Computed values

- AlN (aluminum nitride), defect pair of a Si-for-Al substitution and a N vacancy (SiAl–VN), defect charge -1, Cs point symmetry: PBEsol at r2SCAN's lattice average Si–N bond length over 3 bonds to the defect Si 1.854 Å